Simulation summary

- InGaZnO4 in the amorphous state, In atom (neighbours O at 2.07, 2.12, 2.12 and 2.27 Å; H at 1.80 Å; nearest metal Zn at 2.99 Å; 1.8 Å from the defect) at an O vacancy holding one H (charge 0; as H on metal; the missing O was bonded to 3 In; nearest metals In at 2.0 Å, In at 2.2 Å, In at 2.3 Å, Zn at 3.1 Å and In at 3.1 Å): r²SCAN (remark: a learned potential made the glass; the structure isn't a minimum in HSE06; it may ionize in a larger cell; this form is never the stable one in HSE06) atomic s spin population ρs in the PAW sphere -0.004 electrons, α minus β p-electron population in the atom's PAW sphere -0.001 electrons, spin-up minus spin-down d occupation in the atom's PAW sphere 0.006 electrons